In experiments on Na2MgCl4 (Pbam), the refractive index is 1.6 (at 589 nm, greatest principal value). G0W0+BSE predicts that Na2MgCl4 (Cmmm) has a binding energy of the first direct exciton of 1.027 eV, a lowest bright exciton energy of 7.642 eV and a refractive index at λ = 589 nm from the Bethe–Salpeter equation of 1.594.

HSE06+BSE gives wurtzite-derived Mg2PN3 (-1% uniaxial strain along [001]) a binding energy of the first direct exciton of 0.590 eV and a refractive index at λ = 589 nm from the Bethe–Salpeter equation of 2.091.

G0W0+BSE gives MgSnO3 (magnesium metastannate) (P21/m, no. 11) a binding energy of the first direct exciton of 0.548 eV, a lowest bright exciton energy of 3.510 eV and a refractive index at λ = 589 nm from the Bethe–Salpeter equation of 1.858.

HSE06+BSE gives SnAlF5 (Immm, no. 71) a binding energy of the first direct exciton of 1.851 eV, a lowest bright exciton energy of 3.604 eV and a refractive index at λ = 589 nm from the Bethe–Salpeter equation of 1.742.

HSE06+BSE predicts that RbCdSbF6 (P312, no. 149) has a binding energy of the first direct exciton of 1.763 eV, a lowest bright exciton energy of 3.321 eV and a refractive index at λ = 589 nm from the Bethe–Salpeter equation of 1.786.

HSE06+BSE predicts that K2LiGaF6 (Fm-3m, no. 225) has a binding energy of the first direct exciton of 2.220 eV, a lowest bright exciton energy of 7.305 eV and a refractive index at λ = 589 nm from the Bethe–Salpeter equation of 1.523.

G0W0+BSE gives Rb2BeO2 (I4/mmm, no. 139) (on the lattice of K2BeO2) a binding energy of the first direct exciton of 0.865 eV and a refractive index at λ = 589 nm from the Bethe–Salpeter equation of 1.696.

HSE06+BSE gives NaLi3Sr2Te4 (Cm, no. 8) a binding energy of the first direct exciton of 0.445 eV and a refractive index at λ = 589 nm from the Bethe–Salpeter equation of 2.601.

HSE06+BSE predicts that CsNa2LaCl6 (R3, no. 146) (remark: doubtful) has a binding energy of the first direct exciton of 2.055 eV, a lowest bright exciton energy of 4.525 eV and a refractive index at λ = 589 nm from the Bethe–Salpeter equation of 1.764.

HSE06+BSE predicts that BrCl (Cmcm) has a binding energy of the first direct exciton of 1.635 eV and a lowest bright exciton energy of 2.664 eV.

G0W0+BSE predicts that InHCl (I4/mmm, no. 139) has a binding energy of the first direct exciton of 0.751 eV, a lowest bright exciton energy of 4.138 eV and a refractive index at λ = 589 nm from the Bethe–Salpeter equation of 1.961.

Experimentally, unstrained YVO4 (I41/amd) has a refractive index of 1.97 (at 800 nm). HSE06+BSE gives scheelite-type yttrium orthovanadate (I41/a, no. 88) (-2% biaxial strain in the (100) plane) a binding energy of the first direct exciton of 0.910 eV, a lowest bright exciton energy of 3.716 eV and a refractive index at λ = 589 nm from the Bethe–Salpeter equation of 2.288.

HSE06+BSE gives Ba2AlNbO6 (Fm-3m) (at 6 GPa) a binding energy of the first direct exciton of 0.762 eV and a refractive index at λ = 589 nm from the Bethe–Salpeter equation of 2.263.

In the lab, unstrained BeO (P63mc) shows a refractive index of 1.724 (at 589 nm). In the lab, unstrained BeO (wurtzite, P63mc) shows an exciton binding energy of 175 meV. HSE06+BSE gives α-beryllia (+2% uniaxial strain along [11-20]) a binding energy of the first direct exciton of 0.652 eV, a lowest bright exciton energy of 8.698 eV and a refractive index at λ = 589 nm from the Bethe–Salpeter equation of 1.794.

Measurements on CaAl2Si2O8 (anorthite, P-1) find a refractive index of 1.585 (average index). G0W0+BSE gives CaAl2Si2O8 (P-3) a binding energy of the first direct exciton of 0.964 eV, a lowest bright exciton energy of 7.195 eV and a refractive index at λ = 589 nm from the Bethe–Salpeter equation of 1.616.

HSE06+BSE predicts that CdTiTeO6 (P312, no. 149) has a binding energy of the first direct exciton of 0.736 eV, a lowest bright exciton energy of 3.396 eV and a refractive index at λ = 589 nm from the Bethe–Salpeter equation of 2.207.